Simulation summary

DFT-HSE06 run on Ca2ZnAuN (P4/mmm) finished: density of states within about 0.2 eV of the Fermi level = 0.470 states/eV per atom, shear modulus (Hill average) = 35.42 GPa, Young's modulus (Hill average) = 89.98 GPa, elastic constant C11 = 115.5 GPa, elastic constant C12 = 27.42 GPa, elastic constant C13 = 45.26 GPa
OFR2 run on cubic perovskite BaFeO3, under 3 GPa finished: density of states within about 0.2 eV of the Fermi level = 0.227 states/eV per atom, spin polarisation near the Fermi level = -23.19 %, largest spin moment on one atom = 2.841 μB